First-principles data

Q: What does r2SCAN+rVV10 give for orthorhombic TlBa₂BiS₅ in Cmc2₁, #36?
A: The normalized first moment of the occupied Bi 6s projected density of states about the VBM is -9.67 eV, the 6p orbital population per Bi atom (occupied states) is 2.2, the 3p orbital population per S atom (occupied states) is 4.9 and the normalized first moment of the occupied S 3p projected density of states about the VBM is -1.78 eV.

Task: estimate the r2SCAN+rVV10 result for monoclinic Ra₂Cu₂PuSe₅ in C2/m, #12.
Answer: normalized first moment of the occupied Se 4p projected density of states about the VBM -2.68 eV

Q: What does r2SCAN+rVV10 give for tetragonal AuAl₅Te₈ in P-42m, #111?
A: The normalized first moment of the occupied Te 5p projected density of states about the VBM is -3.18 eV.

Task: estimate the r2SCAN+rVV10 result for rhombohedral HgGa₂I₂ in R-3m, #166.
Answer: normalized first moment of the occupied I 5p projected density of states about the VBM -3.45 eV

Task: estimate the r2SCAN+U result for monoclinic K₂NaCeCl₆ in P2₁/c, #14.
Answer: normalized first moment of the occupied Cl 3p projected density of states about the VBM -2.97 eV

Q: What does r2SCAN+rVV10 give for monoclinic K₂NaInCl₆ in P2₁/c, #14?
A: The normalized first moment of the occupied Cl 3p projected density of states about the VBM is -0.87 eV.

Q: What does r2SCAN+rVV10 give for rhombohedral K₅Pa₃Te₈ in R-3m, #166?
A: The normalized first moment of the occupied Te 5s projected density of states about the VBM is -11.18 eV, the 5p orbital population per Te atom (occupied states) is 4.7 and the normalized first moment of the occupied Te 5p projected density of states about the VBM is -2.78 eV.

Q: What does r2SCAN+rVV10 give for monoclinic K₂Tl₃InBr₆ in C2/m, #12?
A: The normalized first moment of the occupied In 5s projected density of states about the VBM is -2.52 eV, the 5p orbital population per In atom (occupied states) is 0.8, the 4p orbital population per Br atom (occupied states) is 5.5 and the normalized first moment of the occupied Br 4p projected density of states about the VBM is -2.37 eV.

Task: estimate the DFT-r2SCAN result for monoclinic CuInSeS in Cc, #9.
Answer: normalized first moment of the occupied Se 4p projected density of states about the VBM -3.58 eV, 3p orbital population per S atom (occupied states) 4.8 and normalized first moment of the occupied S 3p projected density of states about the VBM -4.16 eV

Q: What does r2SCAN+U+rVV10 give for monoclinic KBiCrCl₆ in C2/c, #15?
A: The normalized first moment of the occupied Cr 3d projected density of states about the VBM is -1.92 eV, the 3p orbital population per Cl atom (occupied states) is 5.5 and the normalized first moment of the occupied Cl 3p projected density of states about the VBM is -3.62 eV.

Q: What does r2SCAN+rVV10 give for monoclinic Ba₂YAg₅Se₆ in C2/m, #12?
A: The normalized first moment of the occupied Se 4p projected density of states about the VBM is -2.61 eV.

Task: estimate the r2SCAN+rVV10 result for Rb3Sc3TiSe8 in R-3m.
Answer: normalized first moment of the occupied Se 4p projected density of states about the VBM -2.20 eV